r2SCAN+rVV10 gives the band of the bend of OH bonded to Ga and In (the higher in wavenumber of 2 such; one mode per cell) at the reacting site after the step O-H* + O-Si(SiCl3)Cl2* → (O)2Si(SiCl3)Cl* + HCl (earlier: Si2Cl6 binds at O-H and loses Cl as HCl; SiCl3 = trichlorosilyl) on amorphous InGaZnO₄ with 6.9 OH/nm² (slab model with a cell area of 1.2 nm²) (remark: not checked against measurements; one small patch, and a learned potential made the glass; the product may have lower forms) an integrated IR absorption intensity per cell, polarised along the surface normal of 0.6 km/mol.

r2SCAN+rVV10 predicts that the band of the symmetric C-H stretch of CH3 bonded to O (2 modes per cell) at the reacting site after the step O-Hf(OMe)3* + H2O → O-Hf(OH)(OMe)2* + MeOH (earlier: Hf(OMe)4 monomer binds at O-H and loses OMe as MeOH) on α-cristobalite SiO2(101) with 4.9 single silanols per nm² (1.6 nm² cell) (remark: not checked against measurements; the product may have lower forms) has an integrated IR absorption intensity per cell, polarised along the surface normal of 59 km/mol.

DFT (PBEsol) predicts that the band of the rock of GeH3 bonded to Si (mixed with the motion of the slab's own bonds; 2 modes per cell) at the reacting site after the step GeH4(g) → GeH3* + H* (at the two atoms of one dimer (bare Si and bare Sn)) on Si(001)-2×1 surface without adsorbates (slab model with a cell area of 2.4 nm²) (remark: not checked against measurements; the product may have lower forms; rough, from few k-points) has an integrated IR absorption intensity per cell, summed over both in-plane polarisations of 11 km/mol.